Calculated properties

1. aqueous-phase hydrolysis of the Si-Sn linkage by water in the SiF3-SnH3 cluster representing SiGeSn, 3 additional explicit water molecules, pure water, associative mechanism: r²SCAN-D4/SMD//B3LYP-D4 (remark: this method missed its lab check) ΔG‡ at 25 °C (maximum rise in G from the reactants or any prior minimum) 39.1 kJ mol⁻¹, log10(k_Eyring/s⁻¹) per bond at 25 °C in pure water 5.9
2. reaction Ru(CH2CHCHCH2)(PhEt)* → Ru(PhEt)* + CH2CHCHCH2* on Ru(0001) precovered with 0.6 PhEt per nm², 1.59 nm² cell, PhEt: ethylbenzene: r²SCAN+rVV10//rev-vdW-DF2 (remark: the same calculation in rev-vdW-DF2 missed its lab check on clean surfaces' barriers; DFT didn't follow the whole path) activation barrier relative to the adsorbed reactant 0.52 eV, transition-state energy referenced to the vapor-phase reactant -2.75 eV, difference in gas-referenced transition-state energy between the covered and clean surfaces (covered − clean) 0.70 eV
3. cyclo[CH2CH2CH2CHCH] adsorbed on W(110): r²SCAN+rVV10//rev-vdW-DF2 (remark: the same calculation in rev-vdW-DF2 missed its lab check) chemisorption or physisorption energy (negative if bound) -2.31 eV, formation energy with CH4(g) and H2(g) as reference states 3.11 eV
4. potassium–krypton neutral-atom pair in isolation, energies in the center-of-mass system, collision at zero impact parameter, lowest state found: scalar-relativistic CCSD(T) (remark: not checked against measurements) closest-approach distance at 1000 eV 0.542 angstrom